Q: What does r²SCAN give for Ti6Ni16Si7 G-phase?
A: The average QTAIM atomic volume of Ti is 10.5 Å³, the average QTAIM atomic volume of Ni is 12.4 Å³ and the average QTAIM atomic volume of Si is 11.2 Å³.

Task: estimate the r²SCAN result for La2In5Sn [Pbam].
Answer: occupation n_5d per La atom 2.5, lanthanum 5d band centre (filled states only, Fermi level at zero) -2.22 eV, occupation n_4f per La atom 0.1, lanthanum 4f band centre (filled states only, Fermi level at zero) -1.16 eV, occupation n_5s per In atom 1.2 and indium 5s band centre (filled states only, Fermi level at zero) -5.14 eV

Q: What does r2SCAN+rVV10 give for Cs4GeSe4 [P42/nmc]?
A: The mean atomic volume is 40.0 A^3/atom.

Q: What does r²SCAN give for Cs2Ca(CO3)2 [R-3m]?
A: The electron effective mass for density of states calculations is 1.8 m_0, the N_c at 300 K is 6.1e+19 cm^-3, the CB1–CB2 separation is 0.12 eV, the effective mass of a hole (m*_h) is 3.5 m_0, the hole density-of-states effective mass is 5.0 m_0 and the N_V (300 K) is 2.8e+20 cm^-3.

Task: estimate the r2SCAN+rVV10 result for CuBi [Pmma].
Answer: plasma frequency ω_p 4.86 eV, root mean square (RMS) electron velocity on the Fermi surface 8.40 ×10⁵ m/s, ρ_0 × λ 19.1 ×10⁻¹⁶ Ω m², minimum unscreened plasma frequency 2.08 eV, ω_p,max 6.15 eV and ρ_0λ along the best axis 12.4 ×10⁻¹⁶ Ω m²

Q: What does r²SCAN give for Y2IrSi3 [P6_3/mmc]?
A: The R(450 nm) is 49 %, the R(550 nm) is 46 %, the R(633 nm) is 47 % and the R(650 nm) is 48 %.

Task: estimate the r2SCAN+rVV10 result for RbAcS2 [R-3m].
Answer: energy offset between the first and second valence bands 0.00 eV

Task: estimate the r²SCAN result for Ti4Pd3Al2 [C2/m].
Answer: Fermi-level density of states 0.60 per eV per atom

Q: What does r2SCAN+rVV10 give for PtRh2Te6 [P-31m]?
A: The occupation n_5p per Te atom is 4.1 and the tellurium 5p band centre (filled states only, Fermi level at zero) is -3.31 eV.

Task: estimate the r²SCAN result for LaYCuSi3 [Fmmm].
Answer: mean imaginary dielectric constant ε₂ due to interband transitions at wavelengths of 800 to 2500 nm 23

Q: What does r2SCAN+rVV10 give for Tc(SO4)2 [C2/c]?
A: The average QTAIM charge of Tc is 2.18 e, the average QTAIM charge of S is 4.00 e and the average QTAIM charge of O is -1.27 e.

Q: What does r2SCAN+U give for Ca3Fe2Hf2SiO12 [I4_1/acd]?
A: The occupation n_3d per Fe atom is 5.7, the band center ε_3d − E_VBM of occupied Fe states is -4.94 eV, the occupation n_5d per Hf atom is 1.7, the band center ε_5d − E_VBM of occupied Hf states is -3.28 eV, the occupation n_3p per Si atom is 0.9 and the band center ε_3p − E_VBM of occupied Si states is -4.60 eV.

Task: estimate the r²SCAN result for CaPu2F7 [R-3m].
Answer: absolute value of the spin moment μ_S at the Pu site (SOC included) 4.55 μ_B and net spin moment with SOC 10.73 μB per formula unit

Q: What does HSE06 give for LaCuF5 [C2/c]?
A: The computed E_gap is 4.85 eV.

Task: estimate the r2SCAN+U result for Co3Ti(PO4)4 [Pm].
Answer: electron effective mass along the a axis 12 m_0 and effective electron mass in the b direction 15 m_0

Q: What does r²SCAN give for MgIn2Sn6 [C2/m]?
A: The NN In–Sn separation is 2.81 angstrom and the NN Mg–Sn separation is 2.91 angstrom.